Calculated properties

Al2LiNO2 (#36) by G0W0@r2SCAN, before the exciton => calculated G₀W₀ quasiparticle gap (excitonic effects neglected) 6.93 eV
CN<sub>2</sub>Re<sub>7</sub> (P-6m2) by r2SCAN meta-GGA => average volume per atom 12.3 Å³ per atom